Simulation summary

[HSE] Pb5(PO4)3Cl (space group P63/m), (10-10) surface, ending in Pb over O, from the bulk band edges: ionization energy = 6.81 eV
[r²SCAN] CuIrNi2Sc4 (10-11) (space group R-3m, #166), terminated by half a layer of Cu, with Sc beneath: surface energy = 1.71 J/m2
[r²SCAN] CeCoGa (space group C2/m), (001) surface, ending in Ce over CoGa: tensile surface stress averaged over directions = 1.9 N/m
[r²SCAN with HSE06 band edges] brannerite-type V2MgO6 (space group C2/m, #12), Cr_Mg (remark: further charges may be stable): transition level above valence band (+4/+1) = 1.15 eV, transition level below conduction band (+4/+1) = 3.01 eV, transition level above valence band (+1/0) = 3.02 eV, transition level below conduction band (+1/0) = 1.14 eV
[r²SCAN with HSE06 band edges] orthorhombic perovskite AlScO3, O_i (remark: further charges may be stable): transition level above valence band (+1/0) = 1.08 eV, transition level below conduction band (+1/0) = 5.49 eV, transition level above valence band (0/-2) = 3.54 eV, transition level below conduction band (0/-2) = 3.03 eV
[r²SCAN] Ge(TeO3)2 (space group P21/c), (001) surface, ending in O over Te, from the bulk band edges: ionization energy = 7.54 eV
[HSE] TlI (space group Cmcm), (010) surface, ending in Tl over I, from the bulk band edges: electron affinity = 2.77 eV; vs expt.: TlI (Cmcm): electron affinity = 3 eV (p-type)
[r²SCAN+rVV10 with HSE06 band edges] Ag3TaS4 (space group P-43m), Cl on S's site: transition level above valence band (+1/-1) = 1.52 eV, transition level below conduction band (+1/-1) = 1.26 eV
[r²SCAN+rVV10 with HSE06 band edges] Ga5As3Se3 (space group Pmm2, #25): p type limit above valence band = 0.03 eV, n type limit below conduction band = 0.20 eV
[r²SCAN] Sn3Sr (0001) (space group R-3m, #166), Sr-terminated, with 3 Sn beneath: work function = 3.48 eV
[r²SCAN] monoclinic HfO2 (space group P21/c), La on Hf's site next to interstitial F (remark: the host may rearrange around La_Hf–F_i(0); the host may rearrange around F_i(0); F_i can rearrange into a lower defect): binding energy (positive if they attract) (La_Hf(0) + F_i(0) → La_Hf–F_i(0)) = 2.03 eV
[r²SCAN] Zr3TiBi2 (space group Immm), (011) surface, ending in half a plane of Ti over Bi: surface energy = 1.46 J/m2
[r²SCAN with HSE06 band edges] alpha-TeO2, Cu_i: transition level above valence band (+3/+2) = 0.23 eV, transition level below conduction band (+3/+2) = 3.93 eV, transition level above valence band (+2/+1) = 1.48 eV, transition level below conduction band (+2/+1) = 2.68 eV, transition level above valence band (+1/-1) = 2.88 eV, transition level below conduction band (+1/-1) = 1.28 eV
[r²SCAN+rVV10] In2Te5 (10-1) (space group C2/m, #12), terminated by half a layer of Te, with Te and Te beneath, from the bulk band edges: ionization energy = 5.06 eV
[r²SCAN with HSE06 band edges] AlGa3O6 (space group R-3, #148), Mg_Ga, site 6c at 0 0 0.18, in the growth that favours it most: formation energy with Fermi level at valence band top (charge +3) = 2.12 eV, formation energy with Fermi level at valence band top (charge +1) = 1.75 eV, formation energy with Fermi level at valence band top (charge 0) = 1.92 eV, formation energy with Fermi level at valence band top (charge -1) = 3.22 eV
[r²SCAN with HSE06 band edges] MgBa2B6O12 (space group R-3, #148), Cr_Mg, in the growth that favours it most (remark: further charges may be stable): formation energy with Fermi level in mid gap = -0.13 eV
[r²SCAN with HSE06 band edges] Sr3P14 (space group P2_1/c, #14), Se_P, site 4e at 0.43 0.55 0.82, in the growth that favours it most (remark: further charges may be stable): formation energy with Fermi level at valence band top (charge +1) = 0.59 eV, formation energy with Fermi level at valence band top (charge 0) = 2.16 eV, formation energy with Fermi level at valence band top (charge -1) = 3.96 eV
[r²SCAN with HSE06 band edges] WMg3O6 (space group R-3, #148), C_O, site 18f at 0.02 0.19 0.89 (remark: further charges may be stable): emission width at 300 K (hole capture at charge +1) = 0.82 eV
[r²SCAN] Al4Mg2Si5O18 (111) (space group Cccm, #66), terminated by half a layer of O, with O and Mg beneath: surface energy = 1.57 J/m2
[HSE] AlN, vacancy-assisted diffusion of substitutional carbon on nitrogen sites, q=+2: migration barrier (within the (0 0 1) plane) = 3.39 eV, top of the highest hop in which the guest moves = 2.06 eV
[r²SCAN with HSE06 band edges] Si2CN4 (space group Aea2, #41), V_Si: unpaired electrons (charge +2) = 0.00, unpaired electrons (charge +1) = 1, unpaired electrons (charge 0) = 0.00, unpaired electrons (charge -2) = 0.00, unpaired electrons (charge -3) = 1, unpaired electrons (charge -4) = 0.00
[r²SCAN+rVV10 with HSE06 band edges] SnB2O3F2 (space group P31m, #157), Be_B (remark: further charges may be stable): emission width at 300 K (electron capture at charge 0) = 0.76 eV
[r²SCAN+rVV10] Ba2SrSnSe4 (space group P2/m), (001) surface, ending in half a plane of BaSn over 2 Se, from the bulk band edges: electron affinity = 1.26 eV
[r²SCAN] Sn2Ca3O7 (110) (space group Cmc2_1, #36), terminated by O (out of CaO), with Ca (out of CaO) and SnO2 beneath, from the bulk band edges: ionization energy = 6.37 eV
[r²SCAN] Al5C3N (10-10) (space group P6_3/mmc, #194), Al3C2-terminated, with Al4C2N2 beneath: outer atoms move out from slab middle (C) = 0.06 Å
[HSE] hexagonal La2O3 (space group P-3m1), N on O's site next to a vacancy of La (remark: N_O–v_La(+4) may not be converged; the host may rearrange around N_O(+7); N_O(+7) may not be converged; the host may rearrange around v_La(0)): binding energy (positive if they attract) (Fermi level at the host's own trapped hole's level) = 3.59 eV
[r²SCAN+rVV10 with HSE06 band edges] Bi2ZnBa2 (space group Ibam, #72), vanadium on the zinc site: zero phonon line (hole capture at charge 0) = 0.28 eV, relaxation energy (hole capture at charge 0) = 0.16 eV, mean phonon energy (hole capture at charge 0) = 11 meV, lower bound on the Huang Rhys factor (hole capture at charge 0) = 14.9, classical barrier to nonradiative capture (hole capture at charge 0) = 0.02 eV
[HSE] Na6CdCl8 (space group Fm-3m), Cl vacancy, site 24e at 0.24 0 0 (remark: further charges may be stable): transition level above valence band (+1/-1) = 4.14 eV, transition level below conduction band (+1/-1) = 1.46 eV
[r²SCAN with HSE06 band edges] IrPTe (space group Pbca, #61), Se_P, in the growth that favours it most (remark: further charges may be stable): formation energy with Fermi level in mid gap = 0.54 eV
[HSE] monoclinic Ga2O3, S_O-Si_Ga (remark: S_O–Si_Ga(+7) may not be converged; the host may rearrange around S_O–Si_Ga(+7); S_O(+4) may not be converged; the host may rearrange around S_O(+4)): binding energy (positive if they attract) (S_O(+4) + Si_Ga(+1) + 2 h⁺ → S_O–Si_Ga(+7)) = -1.20 eV
[r²SCAN+U] SrMnO(BO3) (space group Pnma), (001) surface, ending in B over 2 O: tensile surface stress averaged over directions = 0.4 N/m
[r²SCAN with HSE06 band edges] Bi2PdRuHf2 (space group I-42d, #122), V_Pd, in the growth that favours it most: formation energy with Fermi level in mid gap = 1.26 eV